Simulation summary

crystal	system	method	remark	result
a bilayer of ZrSSe (Se-Zr-S from the bottom) on SnS2 in AbC AcB stacking	sites lettered from the bottom, anions in capitals, strained to a common lattice	DFT (LDA)	not checked against measurements	interlayer spacing between the facing atomic planes 2.902 Å; electrostatic potential step (vacuum above minus below) 178.3 mV; interlayer shear mode of rigid layers 15.7 cm-1; interlayer breathing mode of rigid layers 35.6 cm-1
Al(CH3CH(CH2)CH3)2* + ZrF4* → Al(CH3CH(CH2)CH3)2F* + ZrF3* at the Al-terminated D0_23-type ZrAl3(110) surface	-	rev-vdW-DF2	this method puts whole depositions too far uphill	reaction energy (each species adsorbed separately) 0.58 eV
o-Hf0.5Zr0.5O2(100) on a-SiO2	Hf atom (bonded to 6 O at 2.02 to 2.34 Å; 2.1 Å from the defect's centre; 6.3 Å into the orthorhombic Hf0.5Zr0.5O2 from the interface) at an O vacancy (charge -2; 5.9 Å into the orthorhombic Hf0.5Zr0.5O2 from the interface) in a stack	hybrid DFT (HSE06)	one small model of the interface; the alloy is an ordered stand-in	intrinsic-atomic-orbital (IAO) charge of Hf (ground state) 1.27 e
*CHCCCHCCHO + *O → *CHCCCHCCO + *OH on Ir(100)	-	rev-vdW-DF2	not checked against measurements	reaction energy (each species adsorbed separately) -0.12 eV